Calculated properties

| Crystal | Space group | Case | Method | Remark | Result |
|---|---|---|---|---|---|
| OH-terminated α-cristobalite SiO2(101) bearing 4.9 single Si–OH groups per square nanometer | - | Si atom (in C4H13N2OSi; bonded to O and 2 N, and to O of the surface) of the adsorbed product of the step O-SiH(NMe2)2* + H2O2 → O-Si(NMe2)2(OH)* + H2O (earlier: SiH(NMe2)3 binds at O-H and loses NMe2 as HNMe2), surface coverage 0.61 nm⁻² | PBEsol ΔSCF on r2SCAN+rVV10 geometries | its lab check passed, but had no case like this; the product may have lower forms | Si 2p3/2 binding energy (referenced to the vacuum level of the adsorbate-free surface, calibrated to one measured line) 107.60 eV; E_B(Si 2p3/2) − E_B(substrate Si 2p3/2) -0.80 eV |
| 4H-SiC | No. 186 | complex of a substitutional arsenic impurity at the silicon site and a substitutional chlorine impurity at the carbon site, Si_h–C_k site pair, total magnetization 1 μ_B (q = +3) and 0 μ_B (q = +2) | HSE | the pair isn't bound at some charges; such values missed their lab check | emission FWHM at 0 K for electron capture in charge state +3 0.33 eV |
| first intermediate in the aqueous cleavage of the Si-O bond of Si(OH)3-OAs(OH)2 (a cluster model of arsenic-doped oxide) by HF with H3PO4 | - | 3 further explicit waters, etchant at 1 mol/L, its parts already together, associative path; at this point: adduct | B3LYP-D4/C-PCM | - | Si–O_LG distance (LG: leaving group) 1.690 Å; length of the new Si-F bond 1.735 Å; angle of the new bond relative to the bond to the leaving group 90 deg |
| monoclinic ZrO2 | No. 14 | substitutional nickel impurity at the zirconium site, charge 0, spin 1, about C1 symmetry, nucleus: O with 3 Zr at 2.03 to 2.18 Å, 4.52 Å from the atom with the most spin | PBEsol on HSE06 geometries | a lower, rearranged state exists; not a gapped ground state in this method | Fermi contact hyperfine coupling a_iso of ¹⁷O -1.56 MHz; ¹⁷O anisotropic HFCC A_aniso (A∥ = A_iso + 2A_aniso) -3.75 MHz; eQV_zz/h at the ¹⁷O nucleus -1.08 MHz; spin-up minus spin-down electron count in the atom's Voronoi cell 0.047 electrons |
| corundum (Al2O3) | - | substitutional platinum impurity at the aluminum site, charge 0, spin 1/2, about C1 symmetry, nucleus: O with 4 Al at 1.82 to 2.01 Å, 4.26 Å from the atom with the most spin | DD-PBE0 on HSE06 geometries | - | Fermi contact hyperfine coupling a_iso of ¹⁷O -5.26 MHz; ¹⁷O anisotropic HFCC A_aniso (A∥ = A_iso + 2A_aniso) -1.08 MHz; spin-up minus spin-down electron count in the atom's Voronoi cell 0.006 electrons |
| Ni(EtCp)2 adsorbed on Ni/Si-terminated NiSi(111) precovered with 1.3 (EtCp) per nm² | - | slab area 1.54 × 10⁻¹⁴ cm² per cell | rev-vdW-DF2 | this method missed its lab check on clean surfaces | adsorption energy (negative values indicate binding) -2.07 eV; adsorption energy relative to that on the clean surface (positive = destabilized) 0.08 eV |
| MoSi2 | No. 139 | palladium diffusing by the vacancy mechanism, replacing silicon, with a silicon-site vacancy as its partner | r²SCAN | - | Bader atomic charge of palladium in the transition-state configuration -0.79 e; local magnetic moment on Pd in the transition state 0 μB; defect relaxation volume in the saddle-point configuration 4.9 Å3; minimum Pd-Si distance at the transition state 2.41 Å; minimum Pd-Mo distance at the transition state 2.69 Å |
| rock-salt MgO | - | complex of a substitutional gallium impurity at the magnesium site and a substitutional titanium impurity at the magnesium site, charge 0, spin 1/2, about C2v symmetry, nucleus: Mg with 6 O at 2.01 to 2.12 Å, 5.0 Å from the atom with the most spin, mean of 2 alike | r2SCAN on HSE06 geometries | this charge is never the stable one | e²qQ/h for ²⁵Mg -5.18 MHz; spin-up minus spin-down electron count in the atom's Voronoi cell -0.001 electrons |
| clean AlN(10-10) surface | - | ordered monolayer of the alcohol C18H38O (R-OH → RO* + H*, R = octadecyl, H* on a surface anion), molecules packed at 2.59 per nm², 2 to a cell | r2SCAN+rVV10 on rev-vdW-DF2 geometries | this kind of calculation missed its lab check; such changes were mostly too negative | vacuum level shift ΔE_vac on coating, excluding band bending -0.21 eV |
| Si(100)-(2×1), with one OH and one H on each dimer, and every OH on the same side of the row | - | band of the N-C stretch of CH3 bonded to N (mixed with the C-C stretch of CH3 bonded to C; the lower in wavenumber of 2 such; 3 modes per cell) at the reacting site after the step O-H* + Hf(NEtMe)4 → O-Hf(NEtMe)3* + HNEtMe, 1.2 nm² cell | r2SCAN+rVV10 | the product may have lower forms | relative weight of the specified vibration in the band 34 % |
| diamond (C) | - | sodium at a substitutional site, spin-polarized, total moment 2 μB at charge state -1 and 1 μB at charge state -2 | r²SCAN | the spin is unsure; such energies were too low in their lab check | vertical optical emission energy, conduction band to defect, charge -1 before capture 0.73 eV; vertical excitation energy from the defect level to the CBM, initial charge state -2 0.82 eV; vertical emission energy for radiative hole capture at charge state -2 3.53 eV; vertical absorption energy for exciting a valence band electron to the defect at charge -1 3.62 eV |
| Ti(CH3)2Cp2 adsorbed on Si-terminated C54-TiSi2(111) precovered with 8.8 Cl per nm² | - | slab area 1.82 × 10⁻¹⁴ cm² per cell | rev-vdW-DF2 | the surface itself rearranges; the layer rearranges into a lower form than its reference; may include a further rebuilding of the surface | Bader net charge Q_ads 0.15 e; adsorption-induced work function change -1.51 eV; highest-frequency harmonic mode of the adsorbate 3164 cm-1 |
| Ni(CH2CHCH2)2 adsorbed on Si-terminated NiSi2(111) precovered with 7.8 H per nm² | - | slab area 1.15 × 10⁻¹⁴ cm² per cell | RPBE//rev-vdW-DF2 | the same calculation in rev-vdW-DF2 missed its lab check on clean surfaces; the layer rearranges into a higher form than its reference, and a lower one may exist | adsorption energy (negative values indicate binding) 0.04 eV; adsorption energy relative to that on the clean surface (positive = destabilized) 1.56 eV |
| amorphous mixed oxide of indium, gallium and zinc in the atomic proportions 2:1:2 | - | Zn atom (bonded to 4 O; 3.48 Å from the defect) at an O vacancy holding one H (charge -1; as H on metal; the missing O was bonded to 2 In and 2 Zn; nearest metals In at 2.0 Å, Zn at 2.0 Å, In at 2.1 Å, Zn at 2.3 Å and Ga at 3.4 Å) | LAK on r2SCAN geometries | such values missed their lab check; a learned potential made the glass; it may ionize in a larger cell; metals trap two of the electrons, and in HSE06 such forms are almost never as stable as charge +1 | ⁶⁷Zn quadrupolar coupling constant C_Q 18.0 MHz |
| monoclinic Ga2O3 | - | complex of a substitutional fluorine impurity at the oxygen site and a substitutional lithium impurity at the gallium site, charge +2, spin 3/2, on the Ga site with 4 O at a mean 1.84 Å and the O site with 4 Ga at a mean 2.01 Å, about Cs symmetry, nucleus: Ga with 6 O at 1.93 to 2.06 Å, 4.4 Å from the atom with the most spin, mean of 2 alike | DD-PBE0 on HSE06 geometries | the ground state is unsure; the isotropic part lacks core polarization | ⁶⁹Ga isotropic hyperfine coupling -18.3 MHz; ⁶⁹Ga anisotropic hyperfine parameter b (A∥ = a + 2b) -0.19 MHz |
| one additional Ga atom in an amorphous SiOₓ network with x = 1.75 | - | lowest-energy site per supercell, averaged over supercells | r2SCAN+rVV10 on r2SCAN geometries | not checked against measurements; the glass is a bond-switching model | (+/0) thermodynamic transition level above the valence band edge 2.89 eV |
| gas-phase protolysis Pt(CH3)CpCl2 + HCl → PtCpCl3 + CH4 | - | - | CCSD(T)//ωB97X-D3(BJ) | the same calculation in ωB97M-V missed its lab check on transition metals' reaction enthalpies | enthalpy change from reactants to products at 298 K -8.6 kJ mol⁻¹ |
| amorphous In-Ga oxide (In:Ga = 1:5) | - | Ga atom (bonded to 4 O; 3.91 Å from the defect) at an O vacancy holding one H (charge +1; as H on metal; the missing O was bonded to 1 In and 2 Ga; nearest metals Ga at 1.7 Å, Ga at 1.8 Å, In at 2.6 Å, Ga at 3.3 Å and In at 3.7 Å) | LAK on r2SCAN geometries | such values missed their lab check; a learned potential made the glass | C_Q(⁷¹Ga) -22.3 MHz |
| reaction Zr(MeCp)2* + H* → Zr(MeCp)* + MeCpH* on Si-terminated ZrSi2(021) (axes c < a < b) | - | MeCpH: 1-methylcyclopentadiene | rev-vdW-DF2 | this method missed its lab check; the saddle is only one stage's, and another may be higher; DFT didn't follow the whole path | ΔE‡ from the separately adsorbed reactants 2.19 eV |
| gas-phase dissociative ionization e⁻ + MgCpCl → MgCp + Cl⁺ + 2 e⁻ | - | - | r2SCAN-D4//ωB97X-D3(BJ) | not checked against measurements | thermodynamic threshold (T = 0 K) 17.87 eV |
| amorphous gallium zinc oxide with an atomic Ga:Zn ratio of 5:1 | - | O atom (bonded to 3 Ga; 2.66 Å from the defect) at an O vacancy holding two H (charge 0; as two H on metals; the missing O was bonded to 2 Ga and 1 Zn; nearest metals Ga at 1.7 Å, Ga at 1.9 Å, Zn at 2.0 Å, Ga at 3.0 Å and Ga at 3.2 Å) | r²SCAN | not checked against measurements; a learned potential made the glass; with the core hole its sign may differ | initial-state ΔBE(O 1s) vs. the O mean in the defect-free film 0.41 eV; initial-state contribution to the O 1s binding energy shift, referenced to the same atom with no defect present -0.28 eV |
| amorphous mixed oxide of indium, gallium and zinc in the atomic proportions 2:1:3 | - | In atom (bonded to 4 O; to 5 O without the defect; 2.53 Å from the defect) at an O vacancy with two H 3.6 and 3.9 Å away (charge +2; as one H on metal and a hydroxyl; the missing O was bonded to 1 In and 3 Zn; the metals nearest to the vacant site are Zn at 1.7 Å, Zn at 2.2 Å, Zn at 2.2 Å, In at 2.5 Å and Zn at 3.0 Å) | LAK on r2SCAN geometries | such values missed their lab check, which had only other elements; a learned potential made the glass | quadrupole coupling constant C_Q of ¹¹⁵In 430 MHz |
| dissociation of adsorbed HCHO into adsorbed HCO and H on Ru(0001) with 1.9 preadsorbed Cp ligands per nm² | - | slab area 1.59 × 10⁻¹⁴ cm² per cell | optB88-vdW//rev-vdW-DF2 | the same calculation in rev-vdW-DF2 missed its lab check on clean surfaces' barriers; a reactant or product has no intact minimum | E_a from the adsorbed reactant 0.14 eV |
| tetragonal (P42/nmc) ZrO2 with Al on 3.12% of the cation sites and V on 3.12% of the cation sites | - | stress-free, one quasi-random Zr30AlVO64 cell | r2SCAN+rVV10 | - | ECN of Al 4.0; mean bond length around Al 1.847 Å; ECN of Zr 6.5; mean bond length around Zr 2.145 Å; ECN of V 4.0; mean bond length around V 1.745 Å |